Computed values

- rhombohedral CsBrF6 (11-20) surface [R-3m, #166], 11.5 Å film: PBEsol+D3 electron affinity (EA) 4.3 eV
- CsHg2GaSe4, (001) film, about 9 Å thick (on the ordered crystal's own axes), with Cd for the outermost Hg: vdW-DF3-opt2 electron affinity (EA) 4.1 eV
- rhombohedral NiGeO3 (11-20) surface [R-3, #148], 7.4 Å film: GGA-PBEsol electron affinity (EA) 5.8 eV
- cubic LaOH (110) surface [F-43m, #216], 7.9 Å film: r2SCAN meta-GGA electron affinity (EA) 0.9 eV
- CaTlBr3, Na substituting for Ca in a sheet, 1 in 6: r2SCAN meta-GGA (remark: doubtful) electron affinity (EA) 5.9 eV
- tetragonal CaZrV2O8 (calcium zirconium vanadium oxide) [I-4m2, #119], (100) slab, 10.5 Å film: SG4 electron affinity (EA) 4.7 eV
- CsRbPdS2 [Imm2], (010) surface, 11.0 Å film: HSE03 electron affinity (EA) 3.1 eV
- monoclinic Sc4GeO8 (100) surface [C2/m, #12], 10.1 Å film: HSE06 hybrid DFT electron affinity (EA) 3.6 eV
- monoclinic Sb6S3Se2Te4 [Cm, #8], atomically thin sheet, 2 layers: r2SCAN+D3(BJ) (remark: doubtful) electron affinity (EA) 4.4 eV
- orthorhombic MgZnS2 (magnesium zinc sulfide) [Pmn2_1, #31], (110) slab, 10.1 Å film: r2SCAN meta-GGA electron affinity (EA) 3.0 eV
- monoclinic PbBiO2F (100) surface [P2_1/m, #11], 12.3 Å film: rVV10 electron affinity (EA) 2.9 eV
- monoclinic BaSe2O5 [C2/c, #15], atomically thin sheet, 1 layer: rVV10 electron affinity (EA) 3.4 eV
- trigonal CsKNa2Te2 (cesium potassium sodium telluride) [P-3m1, #164], (11-20) slab, 10.7 Å film: WC electron affinity (EA) 1.7 eV
- PbZrF6 (lead zirconium fluoride), (110)-oriented slab, about 9 Å thick: HSE03 electron affinity (EA) 2.8 eV
- ilmenite-type SnTiO3, atomically thin sheet, 2 layers: HSE06 hybrid DFT electron affinity (EA) 2.9 eV
- trigonal Y2CN2O2 (11-20) surface [P-3m1, #164], 3.7 Å film: optB86b-vdW electron affinity (EA) 2.1 eV